BiCoPdO6 in P-31c | hybrid DFT (HSE06) | computed Eg (direct) 0.88 eV | computed band gap with SOC 0.77 eV | computed direct band gap with SOC 0.92 eV
Sr3PuRe2N8 in P-3m1 | DFT (r2SCAN) | computed Eg (direct) 0.95 eV | computed band gap with SOC 0.96 eV
Ba2MnTiO6 in Fm-3m | r2SCAN+U | computed Eg (direct) 1.74 eV
GaO in Immm | GW (G0W0 from r2SCAN) | computed Eg (direct) 3.70 eV | Z_VBM 0.79 | spectral weight of the quasiparticle peak at the CBM 0.82 | computed band gap with SOC 3.70 eV | computed direct band gap with SOC 3.70 eV